| formula | system | functional | remark | min. E_seg, E(most stable segregation site) − E(most stable site in bulk Rh) [eV] |
|---|---|---|---|---|
| N segregated to the Σ11 (113)[1-10] symmetric tilt GB in face-centred cubic Rh | segregant areal density 1.19 nm^-2 | RPBE | the same calculation in r2SCAN missed its lab check | -0.42 |